Q: What does r²SCAN+rVV10 give for stannous selenide (space group P63mc, #186) (remark: without LO-TO splitting)?
A: The top optical phonon is 209 cm⁻¹.

Task: estimate the GLLB-SC result for monoclinic nitrogen(IV) oxide.
Answer: calculated band gap 4.35 eV

Q: What does DFT (r2SCAN) give for ordered AgHgPSe2.5S1.5 (space group P1, #1)?
A: The hole mass (harmonic mean over directions) is 0.714 m_e, the highest zone-centre vibration of the computed cell is 524.2 cm⁻¹ and the energy of mixing from AgHgPS4 and AgHgPSe4 in the Pc structure is 1.737 meV/atom.

Task: estimate the SG4 result for Na2Li2CaP2 (space group R-3m, #166) (on the lattice of Na2Li2SrP2) (remark: doubtful).
Answer: mean electronic relative permittivity 8.354 and long-wavelength refractive index (mean over directions) 2.890

Q: What does DFT-PBEsol give for wurtzite indium monoantimonide (-3% biaxial strain in the (0001) plane)?
A: The lowest optical phonon at the zone centre (negative if imaginary) is 28.34 cm⁻¹, the mean lattice thermal conductivity at 300 K is 8.773 W/(m K), the lattice thermal conductivity across the c axis at 300 K is 8.021 W/(m K), the lattice thermal conductivity along the c axis at 300 K is 10.28 W/(m K) and the mean lattice thermal conductivity at 300 K with a single isotope of each element is 8.808 W/(m K).
In the lab, unstrained InSb (F-43m) shows a thermal conductivity of 0.18 W/(cm K) (300 K). In the lab, unstrained InSb (sphalerite, F-43m) shows a thermal conductivity of 16 W/(m K) (300 K). In the lab, unstrained InSb (zincblende, F-43m) shows a thermal conductivity of 18 W/(m K) (298 K).

Task: estimate the MS-PBEl result for SrZrP2O8 (space group P-3m1, #164).
Answer: energy of formation -2.82 eV per atom

Task: estimate the DFT-PBEsol result for Ge3Sn3S2Se4 (space group P-3m1).
Answer: bulk modulus 61 GPa

Task: estimate the hybrid DFT (HSE06) result for BaVF6 (space group R-3m, #166).
Answer: volume 14.3 Å³ per atom

Task: estimate the DFT-PBEsol result for LiRhS2 (space group P-3m1, #164) (remark: doubtful).
Answer: mean electron mass 0.60 electron masses

Q: What does r²SCAN-L give for W3Fe5 (space group P4/mmm, #123)?
A: The density of states within about 0.2 eV of the Fermi level is 0.644 states/eV per atom, the spin polarisation near the Fermi level is 11.85 % and the largest spin moment on one atom is 2.189 μB.

Q: What does DFT-PBEsol give for ZnVO3 (space group Cmcm, #63) (remark: without LO-TO splitting)?
A: The top optical phonon is 969 cm⁻¹.

Q: What does TM give for Mg4CuZn (space group I422, #97)?
A: The density of states within about 0.4 eV of the Fermi level is 0.351 states/eV per atom.